With a mean-field microkinetic model on rev-vdW-DF2 (worse than guessing on published processes), we obtain for an AB-type thermal ALD process for Ni2Al3 (A = CpNi(η³-allyl), B = Al(CH3)3) on Ni2Al3(10-11) with Al termination (doses: 10 Pa for 2 s then 100 Pa for 10 s, with 5 s purges) (remark: this model missed its lab check; growth from the precursor alone may be false; the model has no sink for the precursor's carbon, so any that stays limits growth; the cycles deposit an excess of the co-reactant's metal, with solid C favoured; the co-reactant alone keeps depositing its own metal) a net GPC (Al, 400 °C) of 3.7 atoms/nm² and a net GPC (Ni, 400 °C) of 0.00 atoms/nm².
With a mean-field microkinetic model on optB88-vdW//rev-vdW-DF2 (worse than guessing on published processes), we obtain for thermal ALD of CuAl2 on Al/Cu-terminated θ-CuAl2(101) from Cu(dmap)2, then Al(CH3)2Cl, then H2 (doses: 10 Pa for 2 s then 100 Pa for 10 s then 100 Pa for 10 s, with 5 s purges, dmap: 1-dimethylamino-2-propoxide) (remark: this model missed its lab check; the precursor already loosens a ligand as it lands; the model has no sink for the precursor's carbon, so any that stays limits growth; saturation is unsure, as dense layers rebuild the surface; self-limited growth, off the film's composition, with solid Al2O3 favoured) a net GPC (Al, 400 °C) of 0.28 atoms/nm² and a net GPC (Cu, 400 °C) of 0.66 atoms/nm².
Calculations on thermal ALD of NiAl on Al-terminated NiAl(100) from Ni(tmeda)Cl2, then AlH3(N(CH3)3) (doses: 10 Pa for 2 s then 100 Pa for 10 s, with 5 s purges, tmeda: tetramethylethylenediamine) with a mean-field microkinetic model on rev-vdW-DF2 (worse than guessing on published processes) (remark: this model missed its lab check; growth from the precursor alone may be false; the precursor already loosens a ligand as it lands; the model has no sink for the precursor's carbon, so any that stays limits growth; saturation is unsure, as dense layers rebuild the surface; by-products leave only because the model's crowding weakens their binding; the cycles deposit an excess of the co-reactant's metal, off the film's composition, with solid AlN favoured; the co-reactant alone keeps depositing its own metal) yield a net GPC (Al, 100 °C) of 610 atoms/nm² and a net GPC (Ni, 100 °C) of 6.2 atoms/nm².
With a mean-field microkinetic model on rev-vdW-DF2 (worse than guessing on published processes), we obtain for thermal ALD of ZrAl3 on Al-terminated D023-ZrAl3(110) from ZrCpCl3, then Al(CH3CH(CH2)CH3)3 (doses: 10 Pa for 2 s then 100 Pa for 10 s, with 5 s purges) (remark: this model missed its lab check; the model has no sink for the precursor's carbon, so any that stays limits growth; no growth of ZrAl3, with solid C favoured; that may be false, as this functional puts deposition too far uphill; the co-reactant alone keeps depositing its own metal; not yet steady) a net GPC (Al, 200 °C) of 0.72 atoms/nm² and a net GPC (Zr, 200 °C) of 0.00 atoms/nm².
With a mean-field microkinetic model on r2SCAN+rVV10//rev-vdW-DF2 (worse than guessing on published processes), we obtain for thermal ALD of RuAl on Al/Ru-terminated RuAl(110) from Ru(acac)2(CO)2, then AlH3(N(CH3)3) (doses: 10 Pa for 2 s then 100 Pa for 10 s, with 5 s purges, acac: acetylacetonate) (remark: this model missed its lab check; the model has no sink for the precursor's carbon, so any that stays limits growth; the slab's lower magnetic state isn't used; the cycles deposit an excess of the co-reactant's metal, off the film's composition, with solid C favoured; the co-reactant alone keeps depositing its own metal) a net GPC (Al, 400 °C) of 1.1e+07 atoms/nm² and a net GPC (Ru, 400 °C) of 0.93 atoms/nm².
With a mean-field microkinetic model on rev-vdW-DF2 (worse than guessing on published processes), we obtain for thermal ALD of RhAl on Al/Rh-terminated RhAl(110) from [RhCl(PF3)2]2, then Al(CH3)3 (doses: 10 Pa for 2 s then 100 Pa for 10 s, with 5 s purges) (remark: this model missed its lab check; growth from the precursor alone may be false; saturation is unsure, as dense layers rebuild the surface; no growth of RhAl, with solid C favoured; that may be false, as this functional puts deposition too far uphill; not yet steady) a net GPC (Al, 400 °C) of 0.047 atoms/nm² and a net GPC (Rh, 400 °C) of 0.045 atoms/nm².
Calculations on thermal ALD of Al3Sc on Al/Sc-terminated Al3Sc(111) from Sc(Me-amd)Cp2, then AlH3(N(CH3)3) (doses: 10 Pa for 2 s then 100 Pa for 10 s, with 5 s purges, Me-amd: N,N'-dimethylacetamidinate) with a mean-field microkinetic model on rev-vdW-DF2 (worse than guessing on published processes) (remark: this model missed its lab check; the model has no sink for the precursor's carbon, so any that stays limits growth; saturation is unsure, as dense layers rebuild the surface; the cycles deposit an excess of the co-reactant's metal, with solid AlN favoured; the co-reactant alone keeps depositing its own metal; the cycles swing, perhaps falsely, and their mean is taken) yield a net GPC (Al, 400 °C) of 4500 atoms/nm² and a net GPC (Sc, 400 °C) of 0.014 atoms/nm².
Calculations on thermal ALD of CuAl on Al/Cu-terminated η2-CuAl(001) (axes b < c < a) from [Cu(iPr-amd)]2, then Al(C2H5)3 (doses: 10 Pa for 2 s then 100 Pa for 10 s, with 5 s purges, iPr-amd: N,N'-diisopropylacetamidinate) with a mean-field microkinetic model on optB88-vdW//rev-vdW-DF2 (worse than guessing on published processes) (remark: this model missed its lab check; growth from the precursor alone may be false; the precursor already loosens a ligand as it lands; the model has no sink for the precursor's carbon, so any that stays limits growth; no growth of CuAl, with solid C favoured; that may be false, as this functional puts deposition too far uphill; the co-reactant alone keeps depositing its own metal; the cycles swing, perhaps falsely, and their mean is taken) yield a net GPC (Al, 300 °C) of 0.076 atoms/nm² and a net GPC (Cu, 300 °C) of 0.076 atoms/nm².